[transition-state theory on ωB97M-V//r²SCAN+rVV10] a-Al2O3 (7.2 OH/nm²), trimethylindium adsorbed on a full inhibitor layer of (dimethylamino)trimethylsilane (bound by SiMe3(NMe2) + H* → SiC3H9* + C2H7N; 2.7 per nm²), surface cell area 1.11 nm², p = 10 Pa (remark: not checked against measurements; one patch of a glass that a learned potential made; the slab has a lower form; with estimated vibrations): common logarithm of the fraction of sites occupied by the intact molecule at equilibrium at 250 °C, disregarding reactions = -6.3
[optB88-vdW//r²SCAN+rVV10] TiN(100) (clean surface), reaction [C4H9S]* + NiCp2 → C5H5* + [C4H9S]Ni(C5H5) (NiCp2 = bis(cyclopentadienyl)nickel) at a full inhibitor layer of butanethiol (bound by BuSH → C4H9S* + ½ H2; 5.6 per nm²), lateral cell area: 1.78 nm² (remark: not checked against measurements; from a constrained structure, not a true saddle; the reference layer relaxed to a lower form): transition-state energy relative to the separated reactants = 4.84 eV, activation barrier from the adsorbed state = 5.38 eV